antiperovskite Fe3RhN (Pm-3m, no. 221) by DFT (r2SCAN) -> volume 11.3 Å³ per atom
Ti3ON (R3c, no. 161) by r2SCAN, for the best-conducting or the mean polarisation (remark: above a zero of ε1 at 0.51 eV that is too damped to count) -> energy of the lowest plasmon for the best-conducting or the mean polarisation 13.72 eV
Ca2La2MgTi3O12 (P1, no. 1) by hybrid DFT (HSE06) -> energy of formation -3.32 eV per atom
CdIn2Se4 (P-3m1, no. 164), (0001) surface by r2SCAN+rVV10 -> ionization potential 4.84 eV
LaCo2AsN (Cmcm, no. 63) by DFT (r2SCAN) -> net moment 0.00 μB per atom
URuSb2 (P4/nmm, no. 129) by DFT (r2SCAN) -> net moment 0.00 μB per atom
NiHf2N2 (P-3m1, no. 164) by DFT (r2SCAN) -> energy of formation -1.04 eV per atom
Y2MnFeO6 (P21/c, no. 14) by r2SCAN+U -> net moment 0.00 μB per atom